DFT results

compound & symmetry & case & method & average DOS within approximately ±0.2 eV of the Fermi level [states/eV per atom] \\
\hline
monoclinic Zr3Ta2C5(100) & #12 & 9.3 Å thin film & GGA-PBEsol & 0.589 \\